First-principles data

LaYNb2O8 (P2) by DFT-PBEsol => CBM effective mass 1.79 m₀